According to r²SCAN+rVV10, ordered Ta<sub>2</sub>Se<sub>0.5</sub>S<sub>0.5</sub> (space group P4mm) has a plasma frequency along a of 2.93 eV, a plasma frequency along b of 2.93 eV, a plasma frequency along c of 2.03 eV and a highest plasma frequency of any direction of 2.93 eV.
According to r²SCAN+rVV10, TlSn<sub>2</sub>Te<sub>3</sub> (space group P-3m1) has a plasma frequency along a of 3.36 eV, a plasma frequency along b of 3.36 eV, a plasma frequency along c of 3.69 eV and a highest plasma frequency of any direction of 3.69 eV.
At the r²SCAN+rVV10 level, KIn<sub>4</sub> (space group I4/mmm) shows a plasma frequency along a of 5.34 eV, a plasma frequency along b of 5.34 eV, a plasma frequency along c of 2.69 eV and a highest plasma frequency of any direction of 5.34 eV.
According to r²SCAN+rVV10, Nb<sub>5</sub>Se<sub>4</sub> (space group I4/m) has a plasma frequency along a of 2.80 eV, a plasma frequency along b of 2.80 eV, a plasma frequency along c of 3.68 eV and a highest plasma frequency of any direction of 3.68 eV.
At the r²SCAN+rVV10 level, Y<sub>3</sub>Ag (space group Pnma) shows a plasma frequency along a of 1.25 eV, a plasma frequency along b of 1.25 eV, a plasma frequency along c of 1.27 eV and a highest plasma frequency of any direction of 1.27 eV.
According to r²SCAN+rVV10, In<sub>3</sub>Se<sub>2</sub> (space group R-3m) has a plasma frequency along a of 3.87 eV, a plasma frequency along b of 3.87 eV, a plasma frequency along c of 3.60 eV and a highest plasma frequency of any direction of 3.87 eV.
At the r²SCAN+rVV10 level, Mg<sub>6</sub>GaGe<sub>2</sub> (space group P-62m) shows a plasma frequency along a of 2.81 eV, a plasma frequency along b of 2.81 eV, a plasma frequency along c of 6.29 eV and a highest plasma frequency of any direction of 6.29 eV.
According to r²SCAN+rVV10, Rb2HgAsBr6 (space group Fm-3m) has a plasma frequency along a of 2.80 eV, a plasma frequency along b of 2.80 eV, a plasma frequency along c of 2.80 eV and a highest plasma frequency of any direction of 2.80 eV.
At the r²SCAN+rVV10 level, In<sub>3</sub>SbTe<sub>2</sub> (space group Immm) shows a plasma frequency along a of 5.69 eV, a plasma frequency along b of 6.29 eV, a plasma frequency along c of 5.45 eV and a highest plasma frequency of any direction of 6.29 eV.
At the r²SCAN+rVV10 level, Ta<sub>3</sub>Te<sub>4</sub> (space group P6<sub>3</sub>/m) shows a plasma frequency along a of 0.63 eV, a plasma frequency along b of 0.63 eV, a plasma frequency along c of 3.22 eV and a highest plasma frequency of any direction of 3.22 eV.
According to r²SCAN+rVV10, InZr4Se8 (space group R-3m) has a plasma frequency along a of 2.36 eV, a plasma frequency along b of 2.36 eV, a plasma frequency along c of 0.75 eV and a highest plasma frequency of any direction of 2.36 eV.
According to r²SCAN+rVV10, merenskyite (PdTe<sub>2</sub>) has a plasma frequency along a of 5.71 eV, a plasma frequency along b of 5.71 eV, a plasma frequency along c of 5.17 eV and a highest plasma frequency of any direction of 5.71 eV.